r²SCAN predicts that a H–N defect pair (H_i–N_O) in quartz (SiO2) (No. 154) (global-minimum configuration found for each charge state) (remark: the supercell may bias an open shell's anisotropy; not checked against measurements) has a slope of the formation energy with tensile biaxial strain in the (001) plane (charge +1, Fermi level at the valence band top) of 2 meV/%, a slope of the formation energy with tensile strain under uniaxial stress along [100] (charge +1, Fermi level at the valence band top, minimum over orientations) of -10 meV/% and a slope of the formation energy with tensile strain under uniaxial stress along [100] (charge +1, Fermi level at the valence band top, maximum over orientations) of 12 meV/%.
DD-r2SCAN gives Ag replacing Al in α-Al2O3 (No. 167) (global-minimum configuration found for each charge state) (remark: the supercell may bias an open shell's anisotropy; not checked against measurements) a slope of the formation energy with tensile biaxial strain in the (001) plane (charge -1, Fermi level at the valence band top) of -429 meV/%, a slope of the formation energy with tensile strain under uniaxial stress along [100] (charge -1, Fermi level at the valence band top, minimum over orientations) of -182 meV/% and a slope of the formation energy with tensile strain under uniaxial stress along [100] (charge -1, Fermi level at the valence band top, maximum over orientations) of -124 meV/%.
HSE gives Cr on Hf's site in monoclinic HfO2 (P21/c) (in its lowest form at each charge) (remark: the supercell may bias an open shell's anisotropy; not checked against measurements) a slope of the formation energy with tensile biaxial strain in the (001) plane (charge -2, Fermi level at the valence band top) of -163 meV/% and a slope of the formation energy with tensile strain under uniaxial stress along [100] (charge -2, Fermi level at the valence band top) of -85 meV/%.
HSE gives interstitial Zr in monoclinic ZrO2 (No. 14) (global-minimum configuration found for each charge state) (remark: the supercell may bias an open shell's anisotropy; not checked against measurements) a slope of the formation energy with tensile biaxial strain in the (001) plane (charge +3, Fermi level at the valence band top) of -185 meV/% and a slope of the formation energy with tensile strain under uniaxial stress along [100] (charge +3, Fermi level at the valence band top) of -30 meV/%.
HSE gives Ag replacing Ga in InGaZnO4 (No. 10) (cation-ordered cell, minimum-energy defect configuration for every charge state) (remark: the supercell may bias an open shell's anisotropy; not checked against measurements) a slope of the formation energy with tensile biaxial strain in the (001) plane (charge +1, Fermi level at the valence band top) of -57 meV/% and a slope of the formation energy with tensile strain under uniaxial stress along [100] (charge +1, Fermi level at the valence band top) of 15 meV/%.